Calculated properties

## rutile titania (space group P42/mnm), complex formed by an O vacancy and Ga substituting for Ti, charge 0, spin 1/2, about C1 symmetry, nucleus: Ti with 6 O at 1.86 to 2.03 Å, 2.83 Å from the atom with the most spin
PBEsol on HSE06 geometries results
remark: hardly checked against measurements for such a metal; the defect's images may have set the spin's place; much of the isotropic part may be the PAW potential's error; the orbital term is left out, and may be large
isotropic ⁴⁷Ti hyperfine coupling a: 3.88 MHz

## rock-salt magnesia, complex formed by an O vacancy and Ti substituting for Mg, charge -1, spin 3/2, about C4v symmetry, nucleus: Ti with 5 O at 2.23 to 2.36 Å, part of the defect and with the most spin
PBEsol on HSE06 geometries results
remark: transition-metal guests' couplings missed their lab check; not a gapped ground state in this method; much of the isotropic part may be the PAW potential's error; the orbital term is left out, and may be large
isotropic ⁴⁷Ti hyperfine coupling a: 15.0 MHz

## tetragonal STO (space group I4/mcm), Ru substituting for Ti, charge +1, spin 3/2, about C1 symmetry, nucleus: Ti with 6 O at 1.87 to 2.04 Å, 3.93 Å from the atom with the most spin, mean of 3 alike
PBEsol on HSE06 geometries results
remark: hardly checked against measurements for such a metal; some of the distortion may be the host's own
isotropic ⁴⁷Ti hyperfine coupling a: 0.57 MHz
axial ⁴⁷Ti hyperfine coupling b (A∥ = a + 2b): -0.05 MHz

## monoclinic zirconium dioxide, complex formed by Ti substituting for Zr and C substituting for O, charge -1, spin 1/2, on the O site with 4 Zr at a mean 2.21 Å, about C1 symmetry, nucleus: Ti with 6 O at 1.91 to 2.42 Å and 1 C at 1.99 Å, part of the defect, 1.99 Å from the atom with the most spin
r²SCAN on HSE06 geometries results
remark: transition-metal guests' couplings missed their lab check; this charge is never the stable one; much of the isotropic part may be the PAW potential's error; the orbital term is left out, and may be large; in a test radical the isotropic part was over 25% off the all-electron value
isotropic ⁴⁷Ti hyperfine coupling a: 5.07 MHz

## ZB gallium(III) arsenide, Ti substituting for Ga, charge -1, spin 1, about Td symmetry, nucleus: Ti with 4 As at 2.54 Å, part of the defect and with the most spin
r²SCAN on HSE06 geometries results
remark: transition-metal guests' couplings missed their lab check; much of the isotropic part may be the PAW potential's error; the orbital term is left out, and may be large; in a test radical the isotropic part was over 25% off the all-electron value
isotropic ⁴⁷Ti hyperfine coupling a: -5.41 MHz

## hafnia (HfO2) (space group Pca21), complex formed by Zr substituting for Hf and Ti substituting for Hf, charge -2, spin 1, about C1 symmetry, nucleus: Ti with 7 O at 2.15 to 2.40 Å, part of the defect and with the most spin
PBEsol on HSE06 geometries results
remark: transition-metal guests' couplings missed their lab check; much of the isotropic part may be the PAW potential's error; the electron may be partly the host's own; the orbital term is left out, and may be large
isotropic ⁴⁷Ti hyperfine coupling a: 29.6 MHz

## cubic yttria, Ti substituting for Y, charge 0, spin 1/2, on the Y site with 6 O at a mean 2.28 Å, about S6 symmetry, nucleus: Ti with 6 O at 2.14 to 2.16 Å, part of the defect and with the most spin
PBEsol on HSE06 geometries results
remark: transition-metal guests' couplings missed their lab check; much of the isotropic part may be the PAW potential's error; the orbital term is left out, and may be large
isotropic ⁴⁷Ti hyperfine coupling a: 20.3 MHz

## HZO (HfZrO4) (space group Pc), complex formed by Ti substituting for Hf and Mg substituting for Hf, polar orthorhombic phase, Hf and Zr in alternate (001) planes, charge -1, spin 1/2, about C1 symmetry, nucleus: Ti with 7 O at 1.78 to 2.57 Å, part of the defect, 3.8 Å from the atom with the most spin
PBEsol on HSE06 geometries results
remark: transition-metal guests' couplings missed their lab check; this charge is never the stable one
isotropic ⁴⁷Ti hyperfine coupling a: 0.57 MHz
axial ⁴⁷Ti hyperfine coupling b (A∥ = a + 2b): -0.02 MHz